Simulation summary

crystal & system & theory & remark & result \\
\hline
gaseous aluminium monochloride (AlCl) & Al atom (bonded to Cl), isolated molecule & r²SCAN+rVV10 & - & bond length Al-Cl 2.14 Å \\
2H-aluminium nitride & Al-site Cd, ground-state structure at each charge state q & DD-r²SCAN & not checked against measurements & relaxation volume (charge 0) 10.1 Å³; slope of the formation energy with tensile biaxial strain in the (001) plane (charge 0) -256 meV/%; slope of the formation energy with tensile strain under uniaxial stress along [100] (charge 0) -91 meV/% \\
α-cristobalite SiO$_2$(101) with 4.9 Q³ silanols/nm² & N atom (in F4H2NW; bonded to 2 H and W) of the adsorbed product of the step O-WF5* + NH3 → O-WF4(NH2)* + HF (earlier: WF6 binds at O-H and loses F as HF), θ = 0.61 nm⁻² & PBEsol ΔSCF on r²SCAN+rVV10 geometries & its lab check passed, but had no case like this; the product may have lower forms & core-level N 1s binding energy (from the vacuum level of the adsorbate-free surface, calibrated to one measured line) 404.63 eV \\
amorphous HfO$_2$ with 6.7 OH/nm² & reaction [C6H6N]* + MoO2Cl2 → Cl* + [C6H6N]MoO2Cl at a full inhibitor layer of aniline (bound by aniline + OH* → C6H6N* + H2O; 4.2 per nm²), in-plane cell area 1.19 nm² & HSE06-D3(BJ)//r²SCAN+rVV10 & not checked against measurements; one patch of a glass that a learned potential made & reaction energy (from the separated reactants to the separated products) -0.12 eV \\